DFT results

Crystal; System; Functional; Remark; Quadrupole coupling C_Q of ¹¹⁵In [MHz]; Field-gradient asymmetry η
amorphous InGaZnO4 of low density (4.75 g/cm³); In atom (bonded to 5 O at 2.04 to 2.61 Å), defect-free, quenched sample 4; r²SCAN; "such values missed their lab check, which had only other elements; a learned potential made the glass"; -227; 0.62